First-principles data

formula	space group	case	theory	remark	result
hexagonal niobium diboride (NbB2)	P6/mmm	vacancy-mediated migration of Mn, occupying the Nb lattice site, associated with a missing Nb atom	r²SCAN	-	q_Bader(Mn) at the transition state 0.75 e; magnetic moment of Mn at the transition state 2.85 Bohr magnetons; relaxation volume at the saddle point 0.0 Å³; minimum Mn-B distance at the transition state 2.20 Å; minimum Mn-Nb distance at the transition state 2.52 Å
hafnium zirconate (HfZrO4)	P-1	Si substituting for O (Si_O), at the 2i position of the ordered alloy, a site surrounded by 1 Hf, 2 Zr and 1 O atoms at 2.20 Å on average	r²SCAN	this charge state isn't settled	Bader charge of the Si atom in charge state -4 -1.44 e
GaAs (space group F-43m) doped with 6.9×10²⁰ cm⁻³ B occupying 3.12% of the Ga sublattice	-	periodically doped with neutral impurities, r2SCAN cell parameters from before doping, excluding SOC	LAK on r²SCAN geometries	not checked against measurements	CB velocity ratio (doped/undoped, corrected for zone folding, at the EF expected for 1 e⁻ per dopant) 0.97; unfolded conduction band (CB) weight at the Fermi level for an electron density equal to the dopant density 83 %; B character of the CB (at EF for 1 e⁻ per dopant) 4.3 %; conduction-band character from the original atom on the dopant site before substitution, at the one-electron-per-dopant Fermi level 1.9 %
cubic boron nitride (BN)	F-43m	knocked-on boron atom, 4 N nearest neighbours, 184-atom supercell at 0 K, initial velocity ~3° from [-1-1-1] and 68° from the vector to one of those neighbours, aimed to miss the N atom 4.7 Å ahead by 0.2 Å	r²SCAN molecular dynamics	-	peak kinetic energy of the most energetic secondary recoil for a primary recoil of 11.9 eV 1.6 eV; peak kinetic energy of the most energetic secondary recoil for a primary recoil of 14.3 eV 1.7 eV; peak kinetic energy of the most energetic secondary recoil for a primary recoil of 17.2 eV 5.8 eV; peak kinetic energy of the most energetic secondary recoil for a primary recoil of 18.8 eV 3.4 eV; peak kinetic energy of the most energetic secondary recoil for a primary recoil of 20.6 eV 3.5 eV; peak kinetic energy of the most energetic secondary recoil for a primary recoil of 22.6 eV 4.3 eV
magnesium monoxide (MgO)	-	Au substituting for Mg (Au_Mg), total magnetization (μB): 1 for q = +2, 2 for q = +1	HSE	the spin is unsure; such values missed their lab check	lattice relaxation energy in charge state +2, starting from the relaxed structure of charge state +1 1.42 eV; dimensionless Huang–Rhys coupling constant S for the defect relaxing in charge state +2 from its charge +1 geometry 20; effective harmonic phonon energy of the q = +2 potential energy curve in the +2/+1 configuration coordinate diagram 65 meV; lattice relaxation energy in charge state +1, starting from the relaxed structure of charge state +2 1.61 eV; dimensionless Huang–Rhys coupling constant S for the defect relaxing in charge state +1 from its charge +2 geometry 24; effective harmonic phonon energy of the q = +1 potential energy curve in the +2/+1 configuration coordinate diagram 62 meV
amorphous mixed oxide of indium, gallium and zinc in the atomic proportions 1:1:2	-	O atom (bonded to 1 In, 2 Ga and 1 Zn; to 2 Ga and 1 Zn without the defect; 2.90 Å from the defect) at interstitial H (charge +1; as a hydroxyl; nearest metals Zn at 2.4 Å, Zn at 2.4 Å, Zn at 2.5 Å, In at 2.7 Å and Zn at 2.8 Å)	r²SCAN	such values missed their lab check; a learned potential made the glass; includes a lasting rearrangement of the glass; the sign means little, as η is near 1	¹⁷O quadrupolar coupling constant C_Q -3.04 MHz; asymmetry ηQ of the quadrupole coupling tensor 0.93
gas-phase oxidative addition TaHCp2 + Cl2 → TaHCp2Cl2	-	-	PW6B95-D3(BJ)//ωB97X-D3(BJ)	the same calculation in ωB97M-V missed its lab check on transition metals' reaction enthalpies; strong spin-orbit coupling is left out	molar reaction enthalpy ΔrH at T = 298 K -462.0 kJ/mol
amorphous mixed oxide of indium, gallium and zinc in the atomic proportions 2:1:3	-	O atom (bonded to 1 In, 2 Ga and 1 Zn; to 1 In and 2 Ga without the defect; 3.61 Å from the defect) at interstitial H (charge +1; as a hydroxyl; nearest metals Zn at 2.4 Å, Ga at 2.4 Å, In at 2.4 Å, Zn at 2.6 Å and In at 2.7 Å)	HSE06 on r²SCAN geometries	such values missed their lab check; a learned potential made the glass; includes a lasting rearrangement of the glass; the sign means little, as η is near 1	¹⁷O quadrupolar coupling constant C_Q -2.44 MHz
SnO	P4/nmm	cleavage on the (001) plane, litharge structure, cut between atomic planes 2.48 Å apart, with Sn outermost on both sides	r²SCAN+rVV10	not checked against measurements	ideal work of separation to form two surfaces relaxed with (1×1) periodicity 0.517 J/m²; rigid decohesion energy (sum over both surfaces, no relaxation) 0.521 J/m²; ideal cleavage strength (rigid separation) 2.13 GPa; displacement jump at peak traction 0.8 Å
H transfer to the surface, SiH3OC(CF3)(CHC(CF3)(O))* → SiH2OC(CF3)(CHC(CF3)(O))* + H*, on Rh(100)	-	-	harmonic transition-state theory on rev-vdW-DF2	this method missed its lab check on barriers; it probably has a faster way to split; the saddle is mainly another motion than the bond's breaking	log10 of the rate constant of the forward reaction in s⁻¹ at 200 °C 12.1; log10 of the rate constant of the forward reaction in s⁻¹ at 300 °C 12.3; log10 of the rate constant of the forward reaction in s⁻¹ at 400 °C 12.4; log10 of the backward rate constant in site⁻¹ s⁻¹ at 300 °C and unit coverages 1.8; log10 of the reaction probability per gas-surface collision at 300 °C 0.0
MgZnO2 (Pmc2₁) with Ga replacing 3.12% of the Zn atoms, a dopant density of 6.6×10²⁰ cm⁻³	-	periodically doped ordered alloy, neutral impurities, r2SCAN cell parameters from before doping, excluding SOC	LAK on r²SCAN geometries	not checked against measurements	change in energy with doping of the lowest level arising from valence band edge splitting -0.064 eV; VBM spectral weight (lowest split component) 31 %; doping-induced shift of the second-lowest sublevel of the split valence band edge 0.029 eV; share of the valence-band-edge spectral weight in the second-lowest split level 59 %
NH2NH* on CO-precovered Ir(111), 7.8 CO nm⁻²	-	1.03 nm² of surface per periodic cell	optB88-vdW//rev-vdW-DF2	the same calculation in rev-vdW-DF2 missed its lab check on clean surfaces; the layer rearranges into a higher form than its reference, and a lower one may exist	formation energy referenced to gas-phase NH3 and H2 0.81 eV; change in E_ads with respect to the pristine surface (positive = less strongly bound) 0.40 eV
reaction Si3H8* → SiH3SiHSiH3* + H* on Si-terminated MnP-type RhSi(011) (axes b < a < c) precovered with 4.4 PF3 per nm²	-	1.58 nm² of surface per periodic cell	harmonic transition-state theory on RPBE//rev-vdW-DF2	it may split as it lands; the reactant is unbound in this method, so this means little	log10 of the rate constant of the forward reaction in s⁻¹ at 200 °C -7.5; log10 of the rate constant of the forward reaction in s⁻¹ at 300 °C -4.4; log10 of the rate constant of the forward reaction in s⁻¹ at 400 °C -2.2
amorphous oxide of Ga and Zn in the atomic ratio 1:2	-	Ga atom (bonded to 4 O; 3.86 Å from the defect) at an O vacancy holding one H (charge +1; as H on metal; the missing O was bonded to 2 Ga and 1 Zn; nearest metals Ga at 2.1 Å, Zn at 2.3 Å, Ga at 2.4 Å, Ga at 3.0 Å and Zn at 3.2 Å)	r²SCAN	such values missed their lab check; a learned potential made the glass; includes a lasting rearrangement of the glass	C_Q(⁷¹Ga) 22.0 MHz; asymmetry ηQ of the quadrupole coupling tensor 0.07
polar o-phase (Pca21) Hf0.5Zr0.5O2 (001) film with 6 layers of metal ions and vacuum on both sides	-	polar axis c, Hf and Zr in alternating planes, 1×2 cell, with 2 OH⁻ on the positive face and 2 H⁺ on the negative face, doped with 2 Sc for Hf and 1 O vacancy per 53 Å² cell, dopants in the outermost cation layer at the negative face	r²SCAN on r²SCAN+rVV10 geometries	the same calculation in r2SCAN+rVV10 missed its lab check; includes a rearrangement of a face with the dopants in the middle	Sc segregation energy relative to the central layer of the film, negative for favorable segregation -0.377 eV per Sc
amorphous oxide of In and Ga in the atomic ratio 2:1	-	O atom (bonded to 1 In and 2 Ga; 2.70 Å from the defect) at interstitial H (charge -1; as H on metal; nearest metals Ga at 1.5 Å, In at 2.5 Å, Ga at 2.6 Å, Ga at 3.1 Å and In at 3.4 Å)	r²SCAN	such values missed their lab check; a learned potential made the glass; usually not the lowest form at this charge; includes a lasting rearrangement of the glass	¹⁷O quadrupolar coupling constant C_Q 6.24 MHz; asymmetry ηQ of the quadrupole coupling tensor 0.12
2H-MoSe2	P63/mmc	Cd on Mo's site	HSE	a charge may not be stable	transition level ε(-/2-) measured from the VBM 1.13 eV; transition level ε(-/2-) measured down from the CBM 0.28 eV
ZrN	Fm-3m	B trapped at a vacancy of N, B next to 6 Zr, including the vacancy's formation, B taken from B2H6 with release of H2, removed N referred to the pure element	RPBE on rescaled r²SCAN geometries	not checked against measurements	energy of solution ΔE_sol (ZPE not included) 1.81 eV; E_sol incl. r2SCAN ZPE 1.50 eV
In_Hf point defect close to the interface of amorphous HfO2 on amorphous InGa3Zn2O8	-	within a-HfO2, 0.6 Å beyond interface 2, first shell of 6 O	HSE	one site in one model; includes a wider rearrangement of the stack; involves a charge at which the stack's own anions bond to each other; not converged with the cell's size; this method missed its lab check; includes rebonding	configuration-coordinate difference ΔQ between the +1 and -1 charge states 23.7 amu^½ Å
an O vacancy with added H near the interface of orthorhombic Hf0.5Zr0.5O2(100) on amorphous SiO2	-	3.0 Å into the orthorhombic Hf0.5Zr0.5O2 from interface 1	r²SCAN	one site in one model; includes a wider rearrangement of the stack; not checked against measurements	energy gain on capture of a free H atom (positive if bound) without change of the charge state -1 2.89 eV; binding energy (positive if bound) relative to a free H atom (Fermi level at the CBM of orthorhombic Hf0.5Zr0.5O2) 2.76 eV
cubic titanium(IV) carbide (TiC)	Fm-3m	Be substituting for C (Be_C), chemical potentials bounded by the elemental phases or spontaneous vacancy formation, competing compounds not considered	optB86b-vdW on r²SCAN geometries	not checked against measurements	Be impurity formation energy in the Ti-rich limit, referenced to bulk Be 1.95 eV; Be impurity formation energy in the C-rich limit, referenced to bulk Be 2.81 eV
O-vacancy center near the dielectric/semiconductor interface of HfO2/SiO2/s-Si0.75Ge0.25(001) (strained to Si)	-	1.3 Å deep in amorphous SiO2, taking interface 1, its contact with the top (001) face of Si0.75Ge0.25, as the origin	TASK	one site in one model; one charge is only metastable; the same calculation in HSE06 missed its lab check	thermodynamic charge transition level ε(+2/+1) referenced to the Si0.75Ge0.25 valence band maximum -0.23 eV; thermodynamic charge transition level ε(+2/0) referenced to the Si0.75Ge0.25 valence band maximum -0.88 eV; thermodynamic charge transition level ε(+1/0) referenced to the Si0.75Ge0.25 valence band maximum -1.54 eV
amorphous In-Ga-Zn oxide (In:Ga:Zn = 3:2:1)	-	Ga atom (bonded to 5 O; 3.45 Å from the defect) at an O vacancy holding two H (charge +2; as one H on metal and a hydroxyl; the missing O was bonded to 3 In and 1 Ga; nearest metals In at 2.1 Å, In at 2.2 Å, Ga at 2.4 Å, In at 2.4 Å and Ga at 3.7 Å)	r²SCAN	such values missed their lab check; a learned potential made the glass	C_Q(⁷¹Ga) -29.9 MHz; asymmetry ηQ of the quadrupole coupling tensor 0.28
gas-phase oxidative addition Rh(EtCp)(CO) + CH4 → RhH(EtCp)(CH3)(CO)	-	-	ωB97X-D3(BJ)	-	ΔSTS (298 K, 1 bar, singlet, step 2 of 2, vs. separated reactants) -137.3 J/(mol K); zero-point energy contribution to the transition-state enthalpy relative to the separated reactants (singlet pathway, step 2 of 2) 1.1 kJ/mol